At the PET-OMat-S (machine-learned potential) level, ZrSnTe (space group P4/nmm) shows a ΔE_f of -0.69 eV atom⁻¹. At the r2SCAN meta-GGA level, KAsS2 (space group P-3m1) shows a ΔE_f of -0.61 eV atom⁻¹. At the HSE06 hybrid DFT level, Ca3Hg2P4 (space group C2/m) shows a ΔE_f of -0.75 eV atom⁻¹. According to PET-MAD-S 1.6 (machine-learned potential), AlGe (space group Cm) has a ΔE_f of 0.06 eV atom⁻¹. At the rev-vdW-DF2 level, TiPd2Cu (space group I4/mmm) shows a ΔE_f of -0.53 eV atom⁻¹. At the RPA@r2SCAN level, HfNbC (space group R3m) shows a ΔE_f of -0.60 eV atom⁻¹. According to optB86b-vdW, Mg2LaNbO6 (space group R3) (remark: doubtful: it includes the strain energy of another functional's geometry) has a ΔE_f of -3.09 eV atom⁻¹. According to PET-OMAD-S (machine-learned potential), CGe2Si5 (space group I-42m) has a ΔE_f of 0.09 eV atom⁻¹.